Computed values

When CaMo2O7 in P21 is calculated with HSE06, the net spin moment is 0.00 μB/atom.
We ran GGA-PBEsol on Nb7Zr8ScC16 in #2 and found that its density is 7.08 g/cm^3, its energy above the convex hull of competing phases is 2 meV/atom and its Fermi-level density of states is 0.27 per eV per atom.
We ran r²SCAN on Co4ZrLuB4 in #123 and found that its net spin moment is 0.00 μB/atom.
We ran r2SCAN+rVV10 on a (1 0 -1)-oriented surface of P4O7 (tetraphosphorus heptaoxide) in #14 and found that its surface formation energy is 0.16 J/m^2.